Calculated properties

Formula & Space group & Functional & Average volume per atom [Å³/atom] \\
\hline
ZrMoCrN$_3$ & Imm2 & PET-OMat-S (machine-learned potential) & 10.5 \\